Simulation summary

With r2SCAN meta-GGA, we obtain for Pt$_3$Ir$_5$ (P4/mmm, tetragonal) a volume of 14.6 Å³ per atom.

With r2SCAN meta-GGA, we obtain for CdLiPS$_4$ (I$\bar{4}$, tetragonal) a volume of 23.6 Å³ per atom.